First-principles data

r2SCAN+D3(BJ) predicts that P substituting for N (next to 3 Ca and 3 Zr) in Ca4Zr3TaN8 (R-3m) (1 in 16) has a D(E) averaged from about 0.4 eV below to about 0.4 eV above E_F of 0.137 states/eV per atom.

LDA gives a neutral O interstitial in Ti8C4N3O (R-3m) (32-atom cell) a D(E) averaged from about 0.4 eV below to about 0.4 eV above E_F of 0.336 states/eV per atom.

PBEsol predicts that ZrIrRhIn (I-4m2) has a D(E) averaged from about 0.4 eV below to about 0.4 eV above E_F of 0.304 states/eV per atom.

r2SCAN gives a carbon substitutional on nitrogen (site 3 of 4) in HfTi5N6 (P4/mmm, No. 123) (on 1 of 24 sublattice sites) a D(E) averaged from about 0.4 eV below to about 0.4 eV above E_F of 0.390 states/eV per atom.

HSEsol gives a palladium substitutional on nickel in Hf2TiNi2 (C2/m, No. 12) (on 1 of 14 sublattice sites) (remark: doubtful: the cells may differ in a second way, such as a distortion that only some of them made, so their differences needn't come from the stated change) a D(E) averaged from about 0.4 eV below to about 0.4 eV above E_F of 0.749 states/eV per atom.

PBEsol gives Ti substituting for Sc in MgLaSc2Pd4 (R-3m) (1 in 8) a D(E) averaged from about 0.4 eV below to about 0.4 eV above E_F of 0.673 states/eV per atom.

SOGGA11 predicts that Sn2Ge7C3 (Cm) has a D(E) averaged from about 0.4 eV below to about 0.4 eV above E_F of 0.113 states/eV per atom.

HSE06 predicts that Zr substituting for Pt in orthorhombic PtSi (Pnma) (12.5% Zr) has a D(E) averaged from about 0.4 eV below to about 0.4 eV above E_F of 0.278 states/eV per atom.

r2SCAN+rVV10 gives a neutral iridium vacancy in NbIrNi4 (F-43m, No. 216) (24 atoms/cell) a D(E) averaged from about 0.4 eV below to about 0.4 eV above E_F of 0.985 states/eV per atom.

HSE06 predicts that Ca substituting for La (next to 6 La and 6 Sc) in La2Sc (R32) (1 in 16) has a D(E) averaged from about 0.4 eV below to about 0.4 eV above E_F of 1.273 states/eV per atom.

r2SCAN predicts that SnGe3 (R3m) has a D(E) averaged from about 0.4 eV below to about 0.4 eV above E_F of 0.055 states/eV per atom.

r2SCAN gives a nickel substitutional on iridium in TiIrCoAl (F-43m, No. 216) (on 1 of 8 sublattice sites) a D(E) averaged from about 0.4 eV below to about 0.4 eV above E_F of 0.298 states/eV per atom, a spin polarization ratio near the Fermi energy of 90.77 %, a total magnetization of the cell of 9 Bohr magnetons and a maximum local spin moment of 1.317 Bohr magnetons.

HSE06 predicts that a neutral gallium-on-sulfur antisite defect (5-fold site) in Ag3GaBi3S8 (R-3m, No. 166) (30 atoms/cell) has a D(E) averaged from about 0.4 eV below to about 0.4 eV above E_F of 0.141 states/eV per atom.

r2SCAN gives a neutral aluminum-on-lanthanum antisite defect in LaInAl (P-6m2, No. 187) (36 atoms/cell) a D(E) averaged from about 0.4 eV below to about 0.4 eV above E_F of 0.440 states/eV per atom.

PBEsol gives Hf2TiVN4 (R-3m, No. 166) a D(E) averaged from about 0.4 eV below to about 0.4 eV above E_F of 0.488 states/eV per atom.

HSE06 gives a cadmium substitutional on aluminum (12-fold site) in YRhAl5 (P4/mmm, No. 123) (x_Cd = 2.5%) (remark: doubtful: the k-mesh, or the interpolation on it, may be too coarse) a D(E) averaged from about 0.4 eV below to about 0.4 eV above E_F of 0.209 states/eV per atom.

r2SCAN gives neutral interstitial helium in PdIn (P6/mmm, No. 191) (36 atoms/cell) a D(E) averaged from about 0.4 eV below to about 0.4 eV above E_F of 0.379 states/eV per atom.

WC gives Pt16BiSb (C2/m, No. 12) a D(E) averaged from about 0.4 eV below to about 0.4 eV above E_F of 1.000 states/eV per atom.

optPBE-vdW predicts that Zr substituting for Ti in TiTaN (P3m1) (16.7% Zr) has a D(E) averaged from about 0.4 eV below to about 0.4 eV above E_F of 0.342 states/eV per atom.

r2SCAN gives Ta2Nb3Ni (R-3m) a D(E) averaged from about 0.4 eV below to about 0.4 eV above E_F of 0.976 states/eV per atom.

r2SCAN+SOC predicts that Sc6GeS5 (C2/m, No. 12) has a D(E) averaged from about 0.4 eV below to about 0.4 eV above E_F of 0.438 states/eV per atom.

HSE06 gives Li substituting for Zr in 1T-ZrTe2 (P-3m1) (1 in 9) a D(E) averaged from about 0.4 eV below to about 0.4 eV above E_F of 0.268 states/eV per atom.

r2SCAN+SOC predicts that Y4Rh3Bi8 (P-4m2) has a D(E) averaged from about 0.4 eV below to about 0.4 eV above E_F of 0.613 states/eV per atom.

PBEsol gives a neutral tungsten vacancy (site 1 of 7) in Ta4NbW11 (P-4m2, No. 115) (32 atoms/cell) a D(E) averaged from about 0.4 eV below to about 0.4 eV above E_F of 0.581 states/eV per atom.